- aluminum sulfide (Al₂S₃) [R-3c]: PET-OMat-S (machine-learned potential) formation enthalpy -1.02 eV atom⁻¹ [measured: Al2S3 (P61): formation enthalpy = -1.5 eV/atom (298 K, combustion microbomb calorimetry)]
- Ti₂NF₂Br [Pmmm]: r²SCAN (remark: doubtful: it includes the strain energy of another functional's geometry) formation enthalpy -2.44 eV atom⁻¹
- CdZnMg₅Se₇ [Imm2]: r²SCAN formation enthalpy -1.20 eV atom⁻¹
- TiHf₂N₂ [P2/m]: PET-MAD-S 1.6 (machine-learned potential) formation enthalpy -1.59 eV atom⁻¹
- Ca₂BaSb₂ [P-3m1]: GGA-PBEsol (remark: doubtful: it includes the strain energy of another functional's geometry) formation enthalpy -1.12 eV atom⁻¹
- δ′-niobium nitride: r²SCAN formation enthalpy -1.18 eV atom⁻¹ [measured: NbN (phase not stated): formation enthalpy = -1.225 eV/atom (298.15 K)]
- vanadium monoboride (VB) [Fm-3m]: GGA-PBE formation enthalpy -0.43 eV atom⁻¹ [measured: VB (Cmcm): formation enthalpy = -33.1 kcal/mol (298 K)]
- alpha-quartz silica: PW91 (remark: doubtful: it includes the strain energy of another functional's geometry) formation enthalpy -2.74 eV atom⁻¹ [measured: formation enthalpy = -910.7 kJ/mol (alpha quartz, single crystal, 298.15 K)]
- ordered Ba₀.₅Sr₀.₅FI [Imma]: PET-MAD-S 1.6 (machine-learned potential) (remark: doubtful: it relaxed to a cell whose proportions differ from the given one's by over 8%) formation enthalpy -3.27 eV atom⁻¹
- Mo₂WS₃Se₃ [Cm]: MACE-MPA-0+D3(BJ) (machine-learned potential) formation enthalpy -0.82 eV atom⁻¹
- MoGeSi [Cmcm]: GGA-PBE formation enthalpy -0.30 eV atom⁻¹
- Na3AgGe2S6 [P1]: r²SCAN formation enthalpy -0.81 eV atom⁻¹
- Nb₂TaCN₂ [Imm2]: GGA-PBEsol formation enthalpy -1.04 eV atom⁻¹
- ordered Cd₀.₇₅Zn₀.₂₅Se [Pc]: revTPSS (remark: doubtful: it includes the strain energy of another functional's geometry) formation enthalpy -0.56 eV atom⁻¹
- alumina (Al₂O₃) [R-3]: SevenNet-l3i5+D3(BJ) (machine-learned potential) formation enthalpy -3.03 eV atom⁻¹ [measured: Al2O3 (corundum, R-3c): formation enthalpy = -1675.7 kJ/mol (single crystal, 298.15 K, combustion calorimetry)]
- Ni₂CdBr₆ [C2/m]: DFT-LDA (remark: doubtful: it includes the strain energy of another functional's geometry) formation enthalpy -0.78 eV atom⁻¹
- CuPt-ordered Ga₀.₅Al₀.₅As: PBE+D3(BJ) (remark: doubtful: it includes the strain energy of another functional's geometry) formation enthalpy -0.35 eV atom⁻¹
- ordered AlSe₀.₅S₀.₅ [P6₃mc], two-dimensional (2D) nanosheet, 1 ML: PBE+D3 (remark: doubtful: it includes the strain energy of another functional's geometry) formation enthalpy -0.77 eV atom⁻¹
- ordered Sc₀.₈In₀.₂N [C2/m]: GGA-PBE (remark: doubtful: it includes the strain energy of another functional's geometry) formation enthalpy -1.50 eV atom⁻¹
- Zn₂Mg₅Se₇ [Immm]: PET-OMat-S (machine-learned potential) formation enthalpy -0.99 eV atom⁻¹
- Li3PSe2S2 [Fmm2]: GGA-PBE formation enthalpy -0.85 eV atom⁻¹
- SnSi₃Ge₃C [Cm]: PET-MAD-S 1.6 (machine-learned potential) formation enthalpy 0.37 eV atom⁻¹
- Fe₄B₃ [C2/c]: GGA-PBE formation enthalpy -0.32 eV atom⁻¹
- Si₈CGe₇ [Amm2]: TPSS formation enthalpy 0.13 eV atom⁻¹